DFT results

Calculations on AsAuF₆ [R3̄m, #166] with r2SCAN yield a heat of formation of -1.80 eV/atom.
Calculations on S8O [Cmc21] with r2SCAN+D4 yield a heat of formation of -0.11 eV/atom.
With HSEsol, we obtain for AgBr2 [R-3m] a heat of formation of -0.26 eV/atom.
With r2SCAN, we obtain for Ag₂O₆Te [C2/m, #12] a heat of formation of -0.32 eV/atom.
With HSE06, we obtain for O₂RbSc [P6₃/mmc, #194] a heat of formation of -2.77 eV/atom.
Calculations on K₃SbSe₃ [R3c, #161] with r2SCAN yield a heat of formation of -1.12 eV/atom.
Calculations on Cu₂F₇Li₂ [Cc, #9] with r2SCAN yield a heat of formation of -2.24 eV/atom.
With r2SCAN+rVV10, we obtain for Cs₂Na₂Te₄Zr [C222, #21] a heat of formation of -1.18 eV/atom.